V_O–2H complex near the interface of a-HfO2 on a-InGaZnO4 (depth in a-InGaZnO4 = 6.3 Å, relative to interface 1) was studied in HISS (remark: one site in one model; a nearby site is lower; a lower state of another sort isn't counted; a lower structure may be missing; the passivant doesn't stay bonded at the defect; includes a wider rearrangement of the stack; not checked against measurements), where its passivation reaction energy referenced to H2 molecules, with the Fermi level at mid-gap of amorphous InGaZnO4 (negative = exothermic) equals -3.77 eV.